Calculated properties

formula; symmetry; method; net moment μ_net with unconstrained spin directions [μB per formula unit]
MnS; P-3m1; r²SCAN+rVV10, by a search for non-collinear orders; 0.00
AlCr3S4; Pm-3m; LDA, by a search for non-collinear orders; 0.00
Na2Mn3O4; P-3m1; r²SCAN+U, by a search for non-collinear orders; 0.00
Mn3Ga; Pm-3m; LDA, by a search for non-collinear orders; 0.00